First-principles data

* cadmium(II) bromide, two-dimensional crystal, two layers, parallel, Br over a deeper Br: HSE ionisation energy 8.04 eV
* indium monosulfide, two-dimensional crystal, two layers, parallel, S over S: MS2 ionisation energy 6.39 eV